Simulation summary

yttrium-doped wurtzite Al0.67Sc0.33N (8.33% of cation sites), (0001) film, in-plane biaxial strain -2%, a single quasi-random Al28Sc16Y4N48 configuration by LDA (remark: not checked against measurements) => unit-cell dimension a 3.244 Å, c-axis lattice parameter 5.075 Å
B3-type AlN with Sc at 58.3% cation-site occupancy, σ = 0, single SQS configuration, Sc28Al20N48 by GGA-PBEsol => unit-cell dimension a 4.649 Å
layered hexagonal AlN alloyed with Nd (8.33% of the cation sublattice), flat layers imposed, σ = 0, single SQS configuration, Al44Nd4N48 by r2SCAN+rVV10 (remark: not checked against measurements) => unit-cell dimension a 3.359 Å, c-axis lattice parameter 4.307 Å
Y/F co-substituted anatase TiO2 with 2 Y on the Ti sublattice and 2 F on the O sublattice per 8 f.u., lowest in energy of the arrangements tried, relaxed to σij = 0, P-1 space group, indexed on the ideal anatase cell with a ≤ b by r2SCAN+rVV10 (remark: not checked against measurements; the anatase cell is partly reconstructed) => length of lattice vector a 3.661 Å, unit cell parameter b 3.741 Å, c-axis lattice constant 10.804 Å, V_cell/Z 36.53 Å³, maximum deviation from 90° of the angles between lattice vectors 9.0 °